{"compound": "trigonal WMo2Se6", "space_group": "No. 156", "method": "r²SCAN+rVV10", "electric field gradient Vzz at W [×10²¹ V/m²]": -17.4, "η of the EFG at W": 0.00}
{"compound": "monoclinic GdAt2Br", "space_group": "No. 12", "method": "r²SCAN+rVV10", "electron effective mass for density of states calculations [m_e]": 41, "conduction band effective density of states Nc at 300 K [cm⁻³]": 6.5e+21, "energy separation to the next conduction band of the same spin [eV]": 0.02, "valence-band hole effective mass [m_e]": 0.94, "hole eff. mass (in-plane) [m_e]": 1.1, "hole density-of-states effective mass [m_e]": 1.1}
{"compound": "orthorhombic CaZn3O4", "space_group": "No. 38", "method": "DFT (r2SCAN)", "electron mass parallel to the a-axis [m_e]": 0.26, "me* along b [m_e]": 0.27, "me*[001] [m_e]": 0.27}
{"compound": "PtAgAu2", "space_group": "Cm", "method": "DFT (r2SCAN)", "R at λ = 450 nm [%]": 53, "R at λ = 550 nm [%]": 57, "R at λ = 633 nm [%]": 62, "R at λ = 650 nm [%]": 63}
{"compound": "hexagonal Ti2NiSb2", "space_group": "No. 194", "method": "DFT (r2SCAN)", "magnitude of the Ti spin magnetic moment with spin-orbit coupling [μB]": 0.47}
{"compound": "trigonal KPbAsF6", "space_group": "No. 143", "method": "r²SCAN+rVV10", "effective mass of electrons [m_e]": 1.20}
{"compound": "tetragonal CaRh4As3", "space_group": "No. 123", "method": "DFT (r2SCAN)", "Ca 3d partial density of states at the Fermi level per eV per Ca atom": 0.23, "Rh 4d partial density of states at the Fermi level per eV per Rh atom": 0.51, "As 4s partial density of states at the Fermi level per eV per As atom": 0.027, "As 4p partial density of states at the Fermi level per eV per As atom": 0.23}
{"compound": "Y2Ni3ZnGa4", "space_group": "P-4m2", "method": "DFT (r2SCAN)", "remark": "metallic, and in good metals electrons carry most of the heat", "ratio of bulk to shear moduli (K/G)": 2.96, "speed of sound (longitudinal) [km s⁻¹]": 4.82, "transverse acoustic velocity [km s⁻¹]": 2.33, "Debye sound velocity vD [km s⁻¹]": 2.62, "Debye temperature [K]": 307, "lower limit of lattice thermal conductivity [W/m-K]": 0.82}